Computed values

Q: What does r2SCAN+rVV10 on rescaled rev-vdW-DF2 geometries give for B out-diffusion at the Al-terminated γ-TiAl(110) surface (indices of the four-atom cell, 1.5 B atoms/nm², from its most stable site 2.15 to 5 Å deep to that up to 2.15 Å deep) (remark: not checked against measurements; the slab may have a lower magnetic state; a whole plane shifted sideways, so it may depend on the slab's size)?
A: The zero-point-exclusive overall barrier height is 2.15 eV.